DFT results

According to DFT (LDA), a neutral gold-on-nickel antisite defect (AuNi) in NiAu4Cu2 [I4/mmm, No. 139] (28-atom cell, from the pure elements) (remark: doubtful: it includes the strain energy of another functional's geometry) has an energy of formation of -0.13 eV.